Calculated properties

We ran transition-state theory on rev-vdW-DF2 on r²SCAN+rVV10 geometries on one Ar atom in amorphous silicon oxycarbide with 9% C and no H (modelled as Si42C10O64) (remark: not checked against measurements; the glass is a bond-switching model; may hold only below about 10^5 Pa; uncertain by an order of magnitude or more; a real film may be far more permeable; in some cells the top is approximate, as no saddle converged) and found that its log₁₀[P/(mol m⁻¹ s⁻¹ Pa⁻¹)] for the dilute gas at 25 °C, 5-cell median is -32.5.
When one HF molecule in fluorinated silicate glass (SiOF) containing 7 at.% F (Si₃₆F₈O₆₈ cell) is calculated with transition-state theory on r²SCAN on r²SCAN+rVV10 geometries (remark: not checked against measurements; the glass is a bond-switching model; may hold only below about 10^4 Pa; uncertain by an order of magnitude or more; a real film may be far more permeable; in some cells the gas only turns or shifts at the saddle), the log₁₀[P/(mol m⁻¹ s⁻¹ Pa⁻¹)] for the dilute gas at 25 °C, 5-cell median is -16.0.
We ran transition-state theory on r²SCAN+rVV10 on one H2O molecule in amorphous SiO2 of ordinary density, built by bond switching (at one cell's bottleneck, in a ring of 7 Si and 7 O atoms, centred 2.37 Å from the nearest atom of the undisturbed glass, closest contact H to O 1.72 Å) (remark: not checked against measurements; the glass is a bond-switching model; may hold only below about 10^4 Pa; uncertain by an order of magnitude or more; a real film may be far more permeable) and found that its common logarithm of that cell's permeation coefficient in mol/(m s Pa) for a dilute gas at 25 °C is -18.3.
We ran transition-state theory on r²SCAN+rVV10 on one Kr atom in P-doped amorphous SiO2 (PSG) with eight Si atoms for every P atom (simulation cell Si₃₂P₄O₇₄) (single-cell bottleneck in a ring containing 11 silicon, 1 phosphorus and 12 oxygen atoms, center-to-nearest-atom distance 2.07 Å in the pristine glass, closest approach 2.65 Å between Kr and O) (remark: not checked against measurements; the glass is a bond-switching model; uncertain by an order of magnitude or more; a real film may be far more permeable) and found that its common logarithm of that cell's permeation coefficient in mol/(m s Pa) for a dilute gas at 25 °C is -37.8, its common logarithm of that cell's permeation coefficient in mol/(m s Pa) for a dilute gas at 200 °C is -29.1, its common logarithm of that cell's permeation coefficient in mol/(m s Pa) for a dilute gas at 400 °C is -24.7 and its common logarithm of that cell's permeation coefficient in mol/(m s Pa) for a dilute gas at 900 °C is -20.2.
When one CH4 molecule in hydrogenated silicon nitride glass (SiN:H, H atomic fraction 20%) represented by Si₄₄N₆₂H₂₆ (one cell, at the bottleneck, ring composition Si9N9, d(center–nearest atom, pristine glass) = 1.23 Å, contact d_min = 1.59 Å (H···H)) is calculated with transition-state theory on r²SCAN+rVV10 (remark: not checked against measurements; the glass is a bond-switching model; uncertain by an order of magnitude or more; a real film may be far more permeable), the common logarithm of that cell's permeation coefficient in mol/(m s Pa) for a dilute gas at 25 °C is -73.4, the common logarithm of that cell's permeation coefficient in mol/(m s Pa) for a dilute gas at 200 °C is -52.1 and the common logarithm of that cell's permeation coefficient in mol/(m s Pa) for a dilute gas at 400 °C is -41.2.
We ran transition-state theory on r²SCAN+rVV10 on one Kr atom in organosilicate glass (SiCOH) with 25% of its bridges as Si-CH₂-Si (Si₃₂C₁₆O₄₈H₃₂ model) (bottleneck ring of one model cell (8 Si, 2 C, 6 O), center-to-nearest-atom distance 1.7 Å in the undisturbed glass, minimum contact distance 2.77 Å (Kr···H)) (remark: not checked against measurements; the glass is a bond-switching model; may hold only below about 10^5 Pa; uncertain by an order of magnitude or more; a real film may be far more permeable) and found that its common logarithm of that cell's permeation coefficient in mol/(m s Pa) for a dilute gas at 25 °C is -29.3.
When one CO molecule in Si₄₀O₄₀N₁₈C₁₀H₁₄ model of amorphous SiOCN with 11 at.% hydrogen is calculated with transition-state theory on r²SCAN+rVV10 (remark: not checked against measurements; the glass is a bond-switching model; for the intact gas, which may also react with the glass; uncertain by an order of magnitude or more; a real film may be far more permeable; in some cells the barrier is only a lower bound for its path), the log₁₀[P/(mol m⁻¹ s⁻¹ Pa⁻¹)] for the dilute gas at 25 °C, 5-cell median is -27.3, the log₁₀[P/(mol m⁻¹ s⁻¹ Pa⁻¹)] for the dilute gas at 200 °C, 5-cell median is -22.8 and the log₁₀[P/(mol m⁻¹ s⁻¹ Pa⁻¹)] for the dilute gas at 400 °C, 5-cell median is -20.4.
When one H2O molecule in amorphous Ta₂O₅ network (passing through a ring of 7 Ta and 7 O at one periodic cell's bottleneck, centred 1.98 Å from the nearest atom of the undisturbed structure, closest contact 1.80 Å between H of the gas and O of the glass) is calculated with transition-state theory on r²SCAN+rVV10 (remark: not checked against measurements; a learned potential made the glass; bonds of the glass change; may hold only below about 10^-4 Pa; for the intact gas, which may also react with the glass; one of the path's saddles is unconfirmed, so the barrier may be too low; a lower path may be missing; uncertain by an order of magnitude or more; a real film may be far more permeable), the common logarithm of that cell's permeation coefficient in mol/(m s Pa) for a dilute gas at 25 °C is -32.8.